| Compound | Symmetry | Case | Theory | Remark | Result |
|---|---|---|---|---|---|
| interstitial O at the asymmetric 22° grain boundary (10 -9 -1 7)/(5 -11 6 7) in hcp Ru | - | site ranked 85 of 136 from the most stable by a learned potential, 0.84 solute atoms per nm² | r²SCAN + Landauer transport | this method missed its lab check on pure metals' clean boundaries | Δγ$_{GB}$ (specific resistance change from the clean GB) 0.057 fΩ m²; specific resistance 0.719 fΩ m²; electron reflection coefficient R (mean), (10 $\bar{9}$ $\bar{1}$ 7) side incidence 52.8 %; electron reflection coefficient R (mean), (5 $\bar{1}$1 6 7) side incidence 53.9 %; area-normalized Landauer conductance 0.7415 ×10¹⁵ S/m² |
| 2H-Se$_{2}$W | P6$_{3}$/mmc, #194 | substitutional nitrogen impurity at the selenium site | HSE06 | not checked against measurements | q$_{max}$ (stable charge states) 0.00 e; lowest thermodynamically stable charge state -1 e |
| gaseous ZnEtI | - | name: ethyliodozinc | ωB97M-V//ωB97X-D3(BJ) | - | vertical ionization potential 9.44 eV |
| GaInO$_{4}$Zn | R3m, #160 | substitutional gold impurity at the gallium site, BTE-RTA at 300 K, ordered configuration, neutral defect density 1 × 10^20 cm^-3 | r²SCAN + T-matrix and Boltzmann transport | this method missed its lab check; the real, disordered material conducts heat much less well | phonon frequency f_50 at 50% of the accumulated κ$_{ph}$ 1.3 THz; phonon mean free path at 50% cumulative thermal conductivity 240 nm |
| Cl$_{2}$ on unpassivated Cu$_{2}$O(111) | - | coverage 0.81 per nm², reacted: split into 2 × Cl (on Cu), 1 Cl-Cl bond opened | r²SCAN+rVV10 | not checked against measurements; the gap nearly closes, so it's sensitive to the cell and method; distant slab atoms move, so it may depend on the cell's size; the surface is metastable, as it has a lower form | reaction energy for chemisorption from the gas, with reaction at the surface (negative = exothermic) -4.51 eV |
| wurtzite AlN with Ca on 16.7% of the cation sites and Hf on 16.7% of the cation sites | - | (0001) film at -2% biaxial strain, one quasi-random Al32Ca8Hf8N48 cell, single domain | LDA | not checked against measurements | e$_{33}$ 1.47 C m⁻²; e$_{31}$ -0.85 C m⁻²; e$_{15}$ -0.51 C m⁻²; e31,f piezoelectric coefficient of a substrate-clamped film -1.58 C m⁻² |
| 3C-SiC | F-43m | interstitial La, in the lowest form on its migration path | PBEsol | not checked against measurements | lowest of the three principal elastic dipole components, charge +3, Fermi level pinned to the VBM (positive = lattice dilation) 21.8 eV; second-largest principal value of the elastic dipole tensor P$_{ij}$ at q = +3 with the Fermi level at the valence band edge (positive sign for expansion) 38.3 eV; highest principal component of the elastic dipole tensor, P$_{max}$ (charge state +3, Fermi level at the valence band maximum, positive for expansion of the host) 41.8 eV |
| La,Ge-codoped t-ZrO$_{2}$ (P42/nmc) with 6.25% La and 3.12% Ge on the cation sublattice and 1.56% of O sites vacant for charge compensation | - | fully relaxed, single Zr$_{29}$La$_{2}$GeO$_{63}$ SQS | r²SCAN+rVV10 | not checked against measurements | minimum pseudocubic lattice parameter 5.121 Å; second-longest pseudocubic lattice parameter 5.128 Å; max(a$_{pc}$, b$_{pc}$, c$_{pc}$) 5.203 Å |